When a sheet of CoCl3 (R-3) (2 layers) is calculated with HSE12s, the calculated smallest direct gap is 3.784 eV. We ran GW (G0W0@PBEsol) on the (101) facet of CuAlSe₂ (P4₂/m) (film thickness 8.3 Å) and found that its calculated smallest direct gap is 3.838 eV. In experiments on bulk CuAlSe2 (chalcopyrite, I-42d), the band gap is 2.7 eV (298 K). When the (110) surface of ZnSiSb2 (I-42d) (10.7 Å film) is calculated with optB88-vdW, the calculated smallest direct gap is 0.627 eV. We ran HSE on the (112̄0) facet of GaBNP (P3m1) (film thickness 6.4 Å) and found that its calculated smallest direct gap is 2.441 eV. When the (112̄0) facet of ordered Cd₀.₈Zn₀.₂S₀.₈Te₀.₂ (R3m) (film thickness 8.3 Å) is calculated with vdW-DF-cx, the calculated smallest direct gap is 1.599 eV. When La₂NSeF (C2/m) is calculated with HSE, the calculated smallest direct gap is 3.268 eV. We ran HSE12 on a nanosheet of SnTeS₄ (C2/m) (layer count 5) (remark: doubtful: the cell may not be fully relaxed) and found that its calculated smallest direct gap is 1.668 eV. We ran HISS+SOC on the (001) facet of LaAs₂ (P2₁/c) (film thickness 5.1 Å) and found that its calculated smallest direct gap is 0.686 eV. We ran LDA on the (100) facet of tetragonal AgTaO₃ (film thickness 8.3 Å) and found that its calculated smallest direct gap is 2.108 eV. We ran r²SCAN+rVV10 on ordered W₀.₄Mo₀.₆SSe (Cm) and found that its calculated smallest direct gap is 1.631 eV. When the (010) surface of BaCuSbSe3 (P21/m) (4.1 Å film) is calculated with HISS, the calculated smallest direct gap is 2.680 eV. When the (112̄0) facet of LiBC (P6₃/mmc) (film thickness 8.2 Å) is calculated with HSE06@PBE, the calculated smallest direct gap is 1.867 eV.